DFT results

Formula	Space group	Functional	Result
Zr3Bi2H4	I4/mmm, no. 139	r2SCAN+rVV10	average volume per atom 14 A^3/atom
PdB	P6_3/mmc, no. 194	PBE	average volume per atom 11 A^3/atom
Si: silicon with 1 B and 1 C added, in charge state +1, structure 39c001	-	PBEsol	E − E_initial -0.40 eV
Ti(SO3)(SO4)	R3, no. 146	r2SCAN	average volume per atom 14 A^3/atom